| Formula | Space group | Method | Remark | Debye temperature from elastic constants [K] |
|---|---|---|---|---|
| Sc2GaP | Cmcm | HSE06 | - | 452.6 |
| tetragonal AuRhCu2 | P4/mmm | HSE06 | doubtful: it relaxed to a cell whose proportions differ from the given one's by over 8% | 267.6 |
| tetragonal SrCaMo2O8 | I-4 | PET-OMAD-S (machine-learned potential) | - | 378.6 |
| orthorhombic PtNiGeSi | Pmn21 | PBEsol | - | 361.2 |
| tetragonal Au2NiGa | P4/mmm | HSE06 | - | 208.1 |
| orthorhombic Ga4AlAs2Sb3 | Imm2 | PBEsol | - | 285.5 |
| monoclinic K6Au2IBr3 | C2 | PBEsol | - | 134.2 |
| monoclinic La2Fe2Al2C | C2/m | HSE12s | - | 353.6 |
| tetragonal TaZnAl2 | P4/mmm | PBEsol | - | 415.0 |
| Ga3SnCN3 | Pm | PET-OMat-S (machine-learned potential) | - | 566.2 |
| tetragonal BaSrCu2S2F2 | P4mm | BEEF-vdW | - | 290.9 |
| monoclinic BaW2Se6 | C2/m | HISS+SOC | - | 168.2 |
| orthorhombic Ga4NP2Sb | Pmm2 | PET-OMat-S (machine-learned potential) | - | 337.7 |
| rhombohedral La2Rh | R-3m | PBEsol | doubtful: it relaxed to a cell whose proportions differ from the given one's by over 8% | 146.2 |
| trigonal BaSr2Al2MoO9 | P-3m1 | PBEsol | - | 603.1 |
| hexagonal MoRuGe | P-6m2 | HSE06 | - | 430.4 |